Simulation summary

formula & space group & method & Drude plasma energy ħΩ_p [eV] & rms Fermi velocity ⟨v_F²⟩^(1/2) [×10⁵ m/s] & ρλ [×10⁻¹⁶ Ω m²] & plasma frequency along the direction where it is lowest [eV] & maximum Drude plasma frequency [eV] & ρλ product along the best axis [×10⁻¹⁶ Ω m²] \\
\hline
Zn6Pt4Ba & P-6m2 & r2SCAN & 3.94 & 5.36 & 18.9 & 3.22 & 5.07 & 12.4 \\
ZnPt2SrSi2 & P-3m1 & r2SCAN & 6.03 & 9.74 & 13.7 & 1.28 & 7.33 & 9.35 \\
Sn2Ag2La & P4/nmm & r2SCAN & 3.81 & 5.31 & 19.4 & 3.05 & 4.14 & 16.9 \\
InSc4 & I4/m & r2SCAN & 2.20 & 2.47 & 26.5 & 2.17 & 2.25 & 26.3 \\
CuNpPO & P4/nmm & r2SCAN & 0.43 & 1.36 & 402 & 0.31 & 0.47 & 315 \\
WNbTa & C2/m & r2SCAN & 6.81 & 5.69 & 6.55 & 5.30 & 7.47 & 5.37 \\
ordered Mg0.75Zn0.25Cu2 & R3m & r2SCAN & 6.78 & 8.05 & 9.41 & 6.70 & 6.93 & 9.19 \\
In2Pd3IrY2 & P3m1 & r2SCAN & 4.26 & 5.07 & 15.1 & 3.51 & 4.59 & 13.5 \\
ordered Fe3Ga0.5Al0.5 & P4/mmm & r2SCAN & 3.72 & 4.01 & 16.1 & 3.53 & 3.81 & 15.1 \\
ZnMg5Ca6 & Cmmm & r2SCAN & 5.02 & 6.25 & 13.1 & 4.91 & 5.22 & 12.2 \\
CuRu2O6 & P42/mnm & r²SCAN+U & 1.48 & 1.64 & 39.6 & 0.88 & 1.71 & 30.3 \\
Al5RhMg & P4/mmm & r2SCAN & 5.24 & 7.55 & 14.6 & 5.20 & 5.32 & 13.3 \\